formula, symmetry, case, theory, result
rock salt hafnium nitride, -, -, PBEsol, DOS within ~0.2 eV of E_F 0.300 states/eV per atom; average Fermi velocity 11.00 10⁵ m/s
ZnLi, Pm-3m, "(110) slab, slab thickness = 6.4 Å", PBE+D3, DOS within ~0.2 eV of E_F 0.333 states/eV per atom
AlGaNiRu, P4mm, -, PBEsol, DOS within ~0.2 eV of E_F 0.352 states/eV per atom; average Fermi velocity 5.261 10⁵ m/s
rock-salt LuBi, Fm-3m, "(001) surface, 12.3 Å film", PBEsol, DOS within ~0.2 eV of E_F 0.154 states/eV per atom